First-principles data

compound; system; theory; remark; result
Ag(111) (clean surface); ordered monolayer of the carboxylic acid C8H8O2 (R-COOH → RCOO* + ½ H2, R = benzyl); rev-vdW-DF2; this kind of calculation missed its lab check; grafting density giving the lowest per-molecule energy (of 3.47, 3.97 and 4.63) 3.47 molecules/nm²
bare Al(111); "Cl atom (in Cl3Ti; bonded to Ti) of the adsorbed product of the step TiCl4 → TiCl3* + Cl*, coverage 0.91 per nm²"; r2SCAN on r2SCAN+rVV10 geometries; the product may have lower forms; "net Bader charge of the chlorine atom in the ground state -0.61 e; Bader charge on Cl in the core-hole state, including the charge of the hole -0.01 e; adsorbate's uptake of Bader electrons in response to core ionisation (overstates the charge transfer) 0.72"